Computed values

## Co (cobalt metal) (space group P6_3/mmc), step running along [1-210] that results from misorientation towards (10-10) on the (10-11) surface, vicinal surface: (20-21), unreconstructed, step height: one layer, terrace width: 8.0 Å, terrace termination: short d12, edge termination: lowest PBEsol energy, min. CN: 8 (Co)
RPBE on rescaled PBEsol geometries results
remark: such dipoles came out smaller than the few measured ones
step dipole moment per repeat unit (positive when it reduces the work function): 0.027 D